Calculated properties

With linear response in r2SCAN, we obtain for the Ag-Zn-Al compound Ag$_4$Zn$_3$Al$_2$ (P-1, triclinic) an EPC constant λ calculated with r2SCAN of 0.28.
With linear response in r2SCAN, we obtain for InSb2Te4 (R-3m) an EPC constant λ calculated with r2SCAN of 1.28.
With linear response in r2SCAN, we obtain for In$_2$AsS (P4/mmm, tetragonal) an EPC constant λ calculated with r2SCAN of 0.47.
With linear response in r2SCAN, we obtain for Tb2Pt3Al5 (Cmc21) an EPC constant λ calculated with r2SCAN of 0.52.
With linear response in r2SCAN, we obtain for the Hf-Pt compound HfPt$_3$ (Pmmn, orthorhombic) an EPC constant λ calculated with r2SCAN of 0.18.
Calculations on Pd$_5$InP (palladium indium phosphide) (P4/mmm, tetragonal) with linear response in r2SCAN yield an EPC constant λ calculated with r2SCAN of 0.13.
Calculations on Y3Au7Ga4 (C2/m) with linear response in r2SCAN yield an EPC constant λ calculated with r2SCAN of 0.78.
With linear response in r2SCAN, we obtain for ThSbTe (P4/nmm) an EPC constant λ calculated with r2SCAN of 0.37.
Calculations on BiThTe (bismuth thorium telluride) (P4/nmm, tetragonal) with linear response in r2SCAN yield an EPC constant λ calculated with r2SCAN of 0.33.
With linear response in r2SCAN, we obtain for Sc$_4$NbN$_5$ (scandium niobium nitride) (I4/m, tetragonal) an EPC constant λ calculated with r2SCAN of 0.68.
With linear response in r2SCAN, we obtain for the Th-Pt-Al compound Th$_2$Pt$_3$Al$_5$ (Cmc2$_1$, orthorhombic) an EPC constant λ calculated with r2SCAN of 0.34.
Calculations on TiTaN (titanium tantalum nitride) (P3m1, trigonal) with linear response in r2SCAN yield an EPC constant λ calculated with r2SCAN of 0.21.
Calculations on Lu$_2$NS (P6$_3$/mmc, hexagonal) with linear response in r2SCAN yield an EPC constant λ calculated with r2SCAN of 0.55.
Calculations on Cs2Th3Te6 (C2/m) with linear response in r2SCAN yield an EPC constant λ calculated with r2SCAN of 1.00.
Calculations on LaIrSi$_3$ (lanthanum iridium silicide) (I4mm, tetragonal) with linear response in r2SCAN yield an EPC constant λ calculated with r2SCAN of 0.43. Experimentally, it has an electron–phonon coupling constant of 0.41 (by McMillan's formula).
With linear response in r2SCAN, we obtain for Lu$_2$Ir$_3$Si$_5$ (lutetium iridium silicide) (Ibam, orthorhombic) an EPC constant λ calculated with r2SCAN of 0.55.
Calculations on SrRhGe$_2$ (strontium rhodium germanide) (Cmcm, orthorhombic) with linear response in r2SCAN yield an EPC constant λ calculated with r2SCAN of 0.71.
With linear response in r2SCAN, we obtain for the Sc-Ni compound Sc$_3$Ni$_2$ (I4/mmm, tetragonal) an EPC constant λ calculated with r2SCAN of 0.38.
Calculations on La2NiSi (Amm2) with linear response in r2SCAN yield an EPC constant λ calculated with r2SCAN of 1.75.
With linear response in r2SCAN, we obtain for the Y-Mo-Ru compound Y$_2$MoRu$_3$ (P6$_3$/mmc, hexagonal) an EPC constant λ calculated with r2SCAN of 0.71.
With linear response in r2SCAN, we obtain for La3SnN (Pm-3m) an EPC constant λ calculated with r2SCAN of 0.60.
Calculations on the Pt-Ga compound Pt$_3$Ga$_7$ (Im-3m, cubic) with linear response in r2SCAN yield an EPC constant λ calculated with r2SCAN of 0.35.
With linear response in r2SCAN, we obtain for CaZrAs2 (R-3m) an EPC constant λ calculated with r2SCAN of 0.17.
With linear response in r2SCAN, we obtain for Ca2NiPd2 (Cmce) an EPC constant λ calculated with r2SCAN of 0.16.
Calculations on antiperovskite La3InO (Pm-3m) with linear response in r2SCAN yield an EPC constant λ calculated with r2SCAN of 0.33.
With linear response in r2SCAN, we obtain for the Sc-Ni-In compound ScNiIn (Pmma, orthorhombic) an EPC constant λ calculated with r2SCAN of 0.54.
Calculations on Sc$_4$GeTe$_3$ (P2/c, monoclinic) with linear response in r2SCAN yield an EPC constant λ calculated with r2SCAN of 0.22.
With linear response in r2SCAN, we obtain for the Y-Pd-Ga compound YPdGa (Pnma, orthorhombic) an EPC constant λ calculated with r2SCAN of 0.51.
With linear response in r2SCAN, we obtain for SrNb$_7$O$_9$ (strontium niobium oxide) (P4/mmm, tetragonal) an EPC constant λ calculated with r2SCAN of 0.34.
Calculations on Sc6Ni2N (P21/c) with linear response in r2SCAN yield an EPC constant λ calculated with r2SCAN of 0.88.
With linear response in r2SCAN, we obtain for HfZr$_2$Ge$_2$ (hafnium zirconium germanide) (P4/mbm, tetragonal) an EPC constant λ calculated with r2SCAN of 0.43.
Calculations on the La-Pt-Cu-Sn compound LaPtCuSn$_2$ (P2$_1$/m, monoclinic) with linear response in r2SCAN yield an EPC constant λ calculated with r2SCAN of 0.47.